First-principles data

Calculations on Sn6Fe6Y [P6/mmm, no. 191] with r²SCAN yield an electrons per atom (filled shells, Sn 5p) of 2.9 and a band centre from the Fermi level (filled shells, Sn 5p) of -3.79 eV. Calculations on CuRb2BrF6 [I4/mmm, no. 139] with r²SCAN yield an electrons per atom (filled shells, F 2p) of 5.6 and a band centre from the valence band top (filled shells, F 2p) of -3.22 eV. With r²SCAN, we obtain for BaTiCuAs2 [I-4m2] an electrons per atom (filled shells, Ba 5p) of 6.0, a band centre from the Fermi level (filled shells, Ba 5p) of -14.59 eV, an electrons per atom (filled shells, Ti 3d) of 3.0, a band centre from the Fermi level (filled shells, Ti 3d) of -2.35 eV, an electrons per atom (filled shells, Cu 3d) of 9.7 and a band centre from the Fermi level (filled shells, Cu 3d) of -3.58 eV. With r²SCAN, we obtain for EuBN2 [R-3c, no. 167] an electrons per atom (filled shells, Eu 5d) of 1.2, a band centre from the Fermi level (filled shells, Eu 5d) of -2.76 eV, an electrons per atom (filled shells, Eu 4f) of 6.4, a band centre from the Fermi level (filled shells, Eu 4f) of -0.79 eV, an electrons per atom (filled shells, B 2p) of 1.3 and a band centre from the Fermi level (filled shells, B 2p) of -4.37 eV. Calculations on Na2Pb2Ge2O7 [P-3] with r²SCAN yield an electrons per atom (filled shells, Pb 6s) of 1.7, a band centre from the valence band top (filled shells, Pb 6s) of -5.47 eV, an electrons per atom (filled shells, Pb 6p) of 1.1, a band centre from the valence band top (filled shells, Pb 6p) of -2.47 eV, an electrons per atom (filled shells, Ge 4s) of 0.5 and a band centre from the valence band top (filled shells, Ge 4s) of -7.01 eV. Calculations on AlCuNiHf [P-3m1, no. 164] with r²SCAN yield an electrons per atom (filled shells, Hf 5d) of 3.2, a band centre from the Fermi level (filled shells, Hf 5d) of -2.61 eV, an electrons per atom (filled shells, Ni 3d) of 8.8, a band centre from the Fermi level (filled shells, Ni 3d) of -2.33 eV, an electrons per atom (filled shells, Cu 3d) of 9.6 and a band centre from the Fermi level (filled shells, Cu 3d) of -3.81 eV. Calculations on GdLiO2 [Pnma, no. 62] with r²SCAN yield an electrons per atom (filled shells, Gd 5d) of 1.2, a band centre from the valence band top (filled shells, Gd 5d) of -2.01 eV, an electrons per atom (filled shells, Gd 4f) of 7.1, a band centre from the valence band top (filled shells, Gd 4f) of -1.84 eV, an electrons per atom (filled shells, O 2p) of 5.0 and a band centre from the valence band top (filled shells, O 2p) of -1.43 eV. Calculations on MgAgP2O7 [C2, no. 5] with r²SCAN yield an electrons per atom (filled shells, Ag 4d) of 9.4, a band centre from the valence band top (filled shells, Ag 4d) of -2.45 eV, an electrons per atom (filled shells, P 3p) of 1.1, a band centre from the valence band top (filled shells, P 3p) of -5.61 eV, an electrons per atom (filled shells, O 2p) of 5.1 and a band centre from the valence band top (filled shells, O 2p) of -3.25 eV. With r2SCAN+rVV10, we obtain for Ca3Sn2S7 [Ima2] an electrons per atom (filled shells, Sn 5s) of 1.2, a band centre from the valence band top (filled shells, Sn 5s) of -8.20 eV, an electrons per atom (filled shells, Sn 5p) of 2.0, an electrons per atom (filled shells, S 3p) of 5.0 and a band centre from the valence band top (filled shells, S 3p) of -1.78 eV. Calculations on C13H16N2O2S [P-1, no. 2] with r2SCAN+rVV10 yield an electrons per atom (filled shells, C 2p) of 2.7, a band centre from the valence band top (filled shells, C 2p) of -5.00 eV, an electrons per atom (filled shells, H 1s) of 0.7, a band centre from the valence band top (filled shells, H 1s) of -5.44 eV, an electrons per atom (filled shells, O 2p) of 4.6 and a band centre from the valence band top (filled shells, O 2p) of -3.62 eV. With r²SCAN, we obtain for Hf3BaN4 [P6_3/mmc, no. 194] an electrons per atom (filled shells, Ba 5p) of 5.8, a band centre from the Fermi level (filled shells, Ba 5p) of -13.98 eV, an electrons per atom (filled shells, Hf 5d) of 2.2, a band centre from the Fermi level (filled shells, Hf 5d) of -4.68 eV, an electrons per atom (filled shells, N 2p) of 4.2 and a band centre from the Fermi level (filled shells, N 2p) of -4.76 eV. With r²SCAN, we obtain for Sn2IrCoTa2 [Pm, no. 6] an electrons per atom (filled shells, Ta 5d) of 3.9, a band centre from the valence band top (filled shells, Ta 5d) of -2.08 eV, an electrons per atom (filled shells, Co 3d) of 8.0, a band centre from the valence band top (filled shells, Co 3d) of -1.54 eV, an electrons per atom (filled shells, Ir 5d) of 8.0 and a band centre from the valence band top (filled shells, Ir 5d) of -3.13 eV. With r2SCAN+U, we obtain for PuCoCsCl6 [C2, no. 5] an electrons per atom (filled shells, Cs 5p) of 6.0, a band centre from the valence band top (filled shells, Cs 5p) of -7.53 eV, an electrons per atom (filled shells, Co 3d) of 7.2, a band centre from the valence band top (filled shells, Co 3d) of -3.97 eV, an electrons per atom (filled shells, Pu 6d) of 1.7 and an electrons per atom (filled shells, Pu 5f) of 5.2. Calculations on Zn2SrBaO2Te2 [P3m1, no. 156] with r²SCAN yield an electrons per atom (filled shells, Te 5s) of 1.9, a band centre from the valence band top (filled shells, Te 5s) of -10.73 eV, an electrons per atom (filled shells, Te 5p) of 5.2 and a band centre from the valence band top (filled shells, Te 5p) of -2.05 eV. Calculations on NiTiGe [Pnma, no. 62] with r²SCAN yield an electrons per atom (filled shells, Ge 4p) of 3.3 and a band centre from the Fermi level (filled shells, Ge 4p) of -3.70 eV. Calculations on Cu3GeO4 [I-42m, no. 121] with r2SCAN+U yield an electrons per atom (filled shells, O 2p) of 5.1 and a band centre from the Fermi level (filled shells, O 2p) of -4.88 eV. Calculations on C6H15ClN2O [P2_1, no. 4] with r2SCAN+rVV10 yield an electrons per atom (filled shells, N 2p) of 4.0, a band centre from the valence band top (filled shells, N 2p) of -6.13 eV, an electrons per atom (filled shells, Cl 3p) of 5.7 and a band centre from the valence band top (filled shells, Cl 3p) of -0.49 eV. With r²SCAN, we obtain for IrRhHf [P6_3/mmc, no. 194] an electrons per atom (filled shells, Hf 5d) of 2.9, a band centre from the Fermi level (filled shells, Hf 5d) of -3.27 eV, an electrons per atom (filled shells, Rh 4d) of 8.3, a band centre from the Fermi level (filled shells, Rh 4d) of -2.97 eV, an electrons per atom (filled shells, Ir 5d) of 8.0 and a band centre from the Fermi level (filled shells, Ir 5d) of -2.96 eV. Calculations on ZrMn2Ga5 [I4/mmm] with r²SCAN yield an electrons per atom (filled shells, Ga 4p) of 2.2 and a band centre from the Fermi level (filled shells, Ga 4p) of -4.02 eV. With r²SCAN, we obtain for GaNi14W [P4/mmm, no. 123] an electrons per atom (filled shells, Ga 4p) of 2.7 and a band centre from the Fermi level (filled shells, Ga 4p) of -4.56 eV. With r2SCAN+rVV10, we obtain for PaLiAt6 [C2, no. 5] an electrons per atom (filled shells, Pa 6d) of 2.8, a band centre from the valence band top (filled shells, Pa 6d) of -2.99 eV, an electrons per atom (filled shells, Pa 5f) of 1.7, a band centre from the valence band top (filled shells, Pa 5f) of -0.97 eV, an electrons per atom (filled shells, At 6p) of 5.1 and a band centre from the valence band top (filled shells, At 6p) of -1.56 eV. With r²SCAN, we obtain for PtPd5Zr6 [P-1, no. 2] an electrons per atom (filled shells, Zr 4d) of 3.0, a band centre from the Fermi level (filled shells, Zr 4d) of -2.32 eV, an electrons per atom (filled shells, Pd 4d) of 9.2, a band centre from the Fermi level (filled shells, Pd 4d) of -3.76 eV, an electrons per atom (filled shells, Pt 5d) of 8.9 and a band centre from the Fermi level (filled shells, Pt 5d) of -4.02 eV. Calculations on Zn2Pd [C2/c, no. 15] with r²SCAN yield an electrons per atom (filled shells, Pd 4d) of 9.6, a band centre from the Fermi level (filled shells, Pd 4d) of -3.56 eV, an electrons per atom (filled shells, Zn 3d) of 10 and a band centre from the Fermi level (filled shells, Zn 3d) of -7.76 eV. Calculations on SnSc6Si2 [Immm, no. 71] with r²SCAN yield an electrons per atom (filled shells, Si 3p) of 3.3 and a band centre from the Fermi level (filled shells, Si 3p) of -2.94 eV. Calculations on SnPtSrSi2 [I4mm, no. 107] with r²SCAN yield an electrons per atom (filled shells, Pt 5d) of 9.0, a band centre from the Fermi level (filled shells, Pt 5d) of -4.36 eV, an electrons per atom (filled shells, Sn 5s) of 1.4, a band centre from the Fermi level (filled shells, Sn 5s) of -7.71 eV, an electrons per atom (filled shells, Sn 5p) of 3.0 and a band centre from the Fermi level (filled shells, Sn 5p) of -3.40 eV. With r²SCAN, we obtain for AgY2O2 [I4/mmm, no. 139] an electrons per atom (filled shells, Ag 4d) of 9.8, a band centre from the Fermi level (filled shells, Ag 4d) of -4.85 eV, an electrons per atom (filled shells, Y 4d) of 1.5, a band centre from the Fermi level (filled shells, Y 4d) of -4.41 eV, an electrons per atom (filled shells, O 2p) of 4.9 and a band centre from the Fermi level (filled shells, O 2p) of -5.21 eV. Calculations on TiZrSr2O6 [Fm-3m, no. 225] with r²SCAN yield an electrons per atom (filled shells, Zr 4d) of 1.9, a band centre from the valence band top (filled shells, Zr 4d) of -3.18 eV, an electrons per atom (filled shells, Ti 3d) of 1.9, a band centre from the valence band top (filled shells, Ti 3d) of -3.22 eV, an electrons per atom (filled shells, O 2p) of 5.1 and a band centre from the valence band top (filled shells, O 2p) of -2.08 eV. With r²SCAN, we obtain for InNbTa [I4mm, no. 107] an electrons per atom (filled shells, In 5p) of 2.3 and a band centre from the Fermi level (filled shells, In 5p) of -2.68 eV. With r2SCAN+rVV10, we obtain for C6H6BrNO [P2_1/c, no. 14] an electrons per atom (filled shells, C 2p) of 2.8, a band centre from the valence band top (filled shells, C 2p) of -5.13 eV, an electrons per atom (filled shells, H 1s) of 0.7, a band centre from the valence band top (filled shells, H 1s) of -5.54 eV, an electrons per atom (filled shells, O 2p) of 4.6 and a band centre from the valence band top (filled shells, O 2p) of -2.32 eV. Calculations on TaURbO6 [Imma, no. 74] with r²SCAN yield an electrons per atom (filled shells, Rb 4p) of 6.0, a band centre from the valence band top (filled shells, Rb 4p) of -9.49 eV, an electrons per atom (filled shells, U 6d) of 1.7, a band centre from the valence band top (filled shells, U 6d) of -3.32 eV, an electrons per atom (filled shells, U 5f) of 2.4 and a band centre from the valence band top (filled shells, U 5f) of -2.04 eV. Calculations on IrNiPu [Imma, no. 74] with r²SCAN yield an electrons per atom (filled shells, Ir 5d) of 7.9 and a band centre from the Fermi level (filled shells, Ir 5d) of -3.12 eV. With r²SCAN, we obtain for NiMgCaH4 [P2_13, no. 198] an electrons per atom (filled shells, Ni 3d) of 9.1, a band centre from the valence band top (filled shells, Ni 3d) of -1.35 eV, an electrons per atom (filled shells, H 1s) of 1.5 and a band centre from the valence band top (filled shells, H 1s) of -4.70 eV.